First-principles data

Au₄Ag₅In, slab model of the (100) surface, ca. 7 Å thick, in the ordered crystal's own setting, outermost Ag sites occupied by Pt by GGA-PBEsol → nearest-neighbor distance averaged over all atoms 2.728 Å, thickness between the outermost atoms 5.561 Å, substituent–host nearest-neighbor distance in the film 2.662 Å